Simulation summary

r²SCAN+rVV10 predicts that isolated Ir_ad on Cu(100) (biaxial tension, ε = 1.5%) has a distance to the nearest Cu atom (at the easiest hop's saddle) of 2.30 Å, a height above the clean surface's outermost atom (at the easiest hop's saddle) of 1.60 Å, a Bader charge (at the easiest hop's saddle) of -0.41 e and a magnitude of its Hirshfeld spin moment (at the easiest hop's saddle) of 1.24 μB.